Simulation summary

formula; symmetry; theory; result
Sr2TiRuO6; I4/m; DFT (r2SCAN); "mean on-site interatomic force constant (IFC) for Sr 88 N/m; mean on-site interatomic force constant (IFC) for Ti 252 N/m; mean on-site interatomic force constant (IFC) for Ru 531 N/m; mean on-site interatomic force constant (IFC) for O 175 N/m"
Al(IO3)3; P63; DFT (r2SCAN); "mean on-site interatomic force constant (IFC) for Al 274 N/m; mean on-site interatomic force constant (IFC) for I 600 N/m; mean on-site interatomic force constant (IFC) for O 239 N/m"
cubic HfAuAl; F-43m, #216; DFT (r2SCAN); "mean on-site interatomic force constant (IFC) for Hf 203 N/m; mean on-site interatomic force constant (IFC) for Au 186 N/m; mean on-site interatomic force constant (IFC) for Al 115 N/m"
monoclinic Ca2NiTeO6; P21/c, #14; r²SCAN+U; "mean on-site interatomic force constant (IFC) for Ca 132 N/m; mean on-site interatomic force constant (IFC) for Ni 170 N/m; mean on-site interatomic force constant (IFC) for Te 758 N/m; mean on-site interatomic force constant (IFC) for O 209 N/m"
cubic AgSc5Te8; F-43m, #216; r²SCAN+rVV10; "mean on-site interatomic force constant (IFC) for Ag 60 N/m; mean on-site interatomic force constant (IFC) for Sc 102 N/m; mean on-site interatomic force constant (IFC) for Te 92 N/m"
RbHf2(PO4)3; R-3c; DFT (r2SCAN); "mean on-site interatomic force constant (IFC) for Rb 38 N/m; mean on-site interatomic force constant (IFC) for Hf 416 N/m; mean on-site interatomic force constant (IFC) for P 1028 N/m; mean on-site interatomic force constant (IFC) for O 356 N/m"
alpha-cadmium diphosphide; -; DFT (r2SCAN); "mean on-site interatomic force constant (IFC) for Cd 91 N/m; mean on-site interatomic force constant (IFC) for P 193 N/m"
triclinic Sr4Zr4O11; P1, #1; DFT (r2SCAN); "mean on-site interatomic force constant (IFC) for Sr 97 N/m; mean on-site interatomic force constant (IFC) for Zr 325 N/m; mean on-site interatomic force constant (IFC) for O 157 N/m"
trigonal SrRuOsO6; P312, #149; DFT (r2SCAN); "mean on-site interatomic force constant (IFC) for Sr 86 N/m; mean on-site interatomic force constant (IFC) for Ru 532 N/m; mean on-site interatomic force constant (IFC) for Os 608 N/m; mean on-site interatomic force constant (IFC) for O 207 N/m"
BaTa2O6; P-31m; DFT (r2SCAN); "mean on-site interatomic force constant (IFC) for Ba 74 N/m; mean on-site interatomic force constant (IFC) for Ta 516 N/m; mean on-site interatomic force constant (IFC) for O 230 N/m"
alpha-Cs2MoO4; Pnma; DFT (r2SCAN); "mean on-site interatomic force constant (IFC) for Cs 31 N/m; mean on-site interatomic force constant (IFC) for Mo 981 N/m; mean on-site interatomic force constant (IFC) for O 235 N/m"
tetragonal NiCoRhO4; P4122, #91; r²SCAN+U; "mean on-site interatomic force constant (IFC) for Ni 226 N/m; mean on-site interatomic force constant (IFC) for Co 187 N/m; mean on-site interatomic force constant (IFC) for Rh 520 N/m; mean on-site interatomic force constant (IFC) for O 198 N/m"
tetragonal BaScSe2F; P4/mmm, #123; DFT (r2SCAN); "mean on-site interatomic force constant (IFC) for Ba 54 N/m; mean on-site interatomic force constant (IFC) for Sc 147 N/m; mean on-site interatomic force constant (IFC) for Se 89 N/m; mean on-site interatomic force constant (IFC) for F 78 N/m"
tetragonal Ba2ZrTe2S2; I4/mmm, #139; r²SCAN+rVV10; "mean on-site interatomic force constant (IFC) for Ba 51 N/m; mean on-site interatomic force constant (IFC) for Zr 148 N/m; mean on-site interatomic force constant (IFC) for Te 67 N/m; mean on-site interatomic force constant (IFC) for S 106 N/m"
tetragonal Rb2Ba6Sb5HO; I4/mcm, #140; r²SCAN+rVV10; "mean on-site interatomic force constant (IFC) for Rb 24 N/m; mean on-site interatomic force constant (IFC) for Ba 64 N/m; mean on-site interatomic force constant (IFC) for Sb 65 N/m; mean on-site interatomic force constant (IFC) for O 76 N/m; mean on-site interatomic force constant (IFC) for H 25 N/m"
ZnWF6; R-3; r²SCAN+U; "mean on-site interatomic force constant (IFC) for Zn 167 N/m; mean on-site interatomic force constant (IFC) for W 612 N/m; mean on-site interatomic force constant (IFC) for F 122 N/m"
orthorhombic Ba4B2ON4; Cmce, #64; DFT (r2SCAN); "mean on-site interatomic force constant (IFC) for Ba 89 N/m; mean on-site interatomic force constant (IFC) for B 583 N/m; mean on-site interatomic force constant (IFC) for O 81 N/m; mean on-site interatomic force constant (IFC) for N 311 N/m"
monoclinic silver(II) fluorosulfate; P21/c, #14; DFT (r2SCAN); "mean on-site interatomic force constant (IFC) for Ag 164 N/m; mean on-site interatomic force constant (IFC) for S 1220 N/m; mean on-site interatomic force constant (IFC) for O 389 N/m; mean on-site interatomic force constant (IFC) for F 215 N/m"
triclinic copper(II) hexafluoroarsenate; P-1, #2; r²SCAN+rVV10; "mean on-site interatomic force constant (IFC) for Cu 207 N/m; mean on-site interatomic force constant (IFC) for As 813 N/m; mean on-site interatomic force constant (IFC) for F 195 N/m"
D022 NbPd3; I4/mmm; DFT (r2SCAN); "mean on-site interatomic force constant (IFC) for Nb 133 N/m; mean on-site interatomic force constant (IFC) for Pd 149 N/m"
orthorhombic SnGeSe2; Pmn21, #31; r²SCAN+rVV10; "mean on-site interatomic force constant (IFC) for Sn 77 N/m; mean on-site interatomic force constant (IFC) for Ge 82 N/m; mean on-site interatomic force constant (IFC) for Se 90 N/m"
zinc silicate-I; -; DFT (r2SCAN); "mean on-site interatomic force constant (IFC) for Zn 191 N/m; mean on-site interatomic force constant (IFC) for Si 719 N/m; mean on-site interatomic force constant (IFC) for O 307 N/m"
trigonal BaPdV2O8; P-3, #147; DFT (r2SCAN); "mean on-site interatomic force constant (IFC) for Ba 64 N/m; mean on-site interatomic force constant (IFC) for Pd 608 N/m; mean on-site interatomic force constant (IFC) for V 751 N/m; mean on-site interatomic force constant (IFC) for O 251 N/m"
SrTe3O8; P42/m; DFT (r2SCAN); "mean on-site interatomic force constant (IFC) for Sr 104 N/m; mean on-site interatomic force constant (IFC) for Te 462 N/m; mean on-site interatomic force constant (IFC) for O 206 N/m"
orthorhombic Cs2Pd3Te4; Fmmm, #69; r²SCAN+rVV10; "mean on-site interatomic force constant (IFC) for Cs 24 N/m; mean on-site interatomic force constant (IFC) for Pd 132 N/m; mean on-site interatomic force constant (IFC) for Te 111 N/m"
triclinic C12H22N2O2S2; P-1, #2; r²SCAN+rVV10; "mean on-site interatomic force constant (IFC) for C 791 N/m; mean on-site interatomic force constant (IFC) for H 226 N/m; mean on-site interatomic force constant (IFC) for O 440 N/m; mean on-site interatomic force constant (IFC) for N 733 N/m; mean on-site interatomic force constant (IFC) for S 283 N/m"
monoclinic LaBiIn2Te4; P2/m, #10; r²SCAN+rVV10; "mean on-site interatomic force constant (IFC) for La 90 N/m; mean on-site interatomic force constant (IFC) for Bi 44 N/m; mean on-site interatomic force constant (IFC) for In 26 N/m; mean on-site interatomic force constant (IFC) for Te 55 N/m"
wurtzite GeSi; -; DFT (r2SCAN); "mean on-site interatomic force constant (IFC) for Ge 201 N/m; mean on-site interatomic force constant (IFC) for Si 206 N/m"
monoclinic Mg4NiO5; C2/m, #12; r²SCAN+U; "mean on-site interatomic force constant (IFC) for Mg 191 N/m; mean on-site interatomic force constant (IFC) for Ni 206 N/m; mean on-site interatomic force constant (IFC) for O 198 N/m"
monoclinic Sr5SnSe6; C2/m, #12; r²SCAN+rVV10; "mean on-site interatomic force constant (IFC) for Sr 77 N/m; mean on-site interatomic force constant (IFC) for Sn 44 N/m; mean on-site interatomic force constant (IFC) for Se 71 N/m"
monoclinic barium vanadium sulfide; Cc, #9; DFT (r2SCAN); "mean on-site interatomic force constant (IFC) for Ba 46 N/m; mean on-site interatomic force constant (IFC) for V 262 N/m; mean on-site interatomic force constant (IFC) for S 118 N/m"
tetragonal Cu4CrSe4; I-42m, #121; DFT (r2SCAN); "mean on-site interatomic force constant (IFC) for Cu 70 N/m; mean on-site interatomic force constant (IFC) for Cr 147 N/m; mean on-site interatomic force constant (IFC) for Se 126 N/m"